formula; space group; method; arithmetic mean of the Voigt and Reuss shear moduli [GPa]; VRH-averaged elastic modulus E [GPa]; polycrystalline Poisson's ratio ν (Hill average); longitudinal sound velocity v_l (polycrystalline) [km/s]; shear sound speed (polycrystalline) [km/s]; θ_D from the mean sound velocity [K]
MnFeCo3Ni3; #12; SevenNet-0 (machine-learned potential); 46.18; 123.1; 0.333; 4.607; 2.305; 345.4